Computed values

Within HSE06 on r2SCAN geometries, a Ga atom (bonded to 5 O; 3.43 Å from the defect) at an O vacancy holding two H (charge 0; as two H on metals; the missing O was bonded to 2 In, 1 Ga and 1 Zn; nearest metals Ga at 2.1 Å, In at 2.2 Å, Zn at 2.3 Å, In at 2.5 Å and Zn at 3.2 Å) in amorphous InGaZnO4 (remark: such values missed their lab check; a learned potential made the glass; the sign means little, as η is near 1) is found to have a ⁷¹Ga quadrupole coupling C_Q (eQV_zz/h) of 14.1 MHz.